First-principles data

crystal & symmetry & system & theory & remark & net spin moment of the cell [μB] & largest spin moment on one atom [μB] \\
\hline
tetragonal ZnCaRb$_{2}$F$_{6}$ & P4/mmm & neutral Rb vacancy, 30-atom cell & DFT (PBEsol) & - & 1.001 & 0.098 \\
monoclinic Ba$_{2}$As$_{2}$Se$_{5}$ & P2$_{1}$ & neutral As vacancy (site 1 of 4), 36-atom cell & DFT (PBE) & doubtful: the moment doesn't fit the electron count, so bands are partly filled on this k-mesh & 0.862 & 0.125 \\
hexagonal AlInO$_{3}$ & P6$_{3}$/mmc & neutral Al vacancy, 30-atom cell & r2SCAN meta-GGA & - & 3 & 0.551 \\
trigonal Al$_{2}$Ga$_{3}$InN$_{6}$ & P3m1 & Cd dopant on an Al site (site 1 of 2), 1 in 6 & DFT (PBE) & doubtful: the moment doesn't fit the electron count, so bands are partly filled on this k-mesh & 0.672 & 0.038 \\